DFT results

Task: estimate the DFT-r2SCAN result for Al-site Zn near the a-Al2O3/a-InGaZnO4 interface (0.9 Å into the amorphous Al2O3 from interface 1, at a site bonded to 4 O) (remark: one site in one model; one charge is only metastable; the glass itself may hold the carrier; includes a wider rearrangement of the stack; involves a charge at which the stack's own anions bond to each other; not converged with the cell's size; the same calculation in HSE06 missed its lab check).
Answer: trap energy ET − EV for the +1/0 transition, with respect to the a-InGaZnO4 valence band 0.16 eV and trap energy ET − EV for the +1/-1 transition, with respect to the a-InGaZnO4 valence band 0.22 eV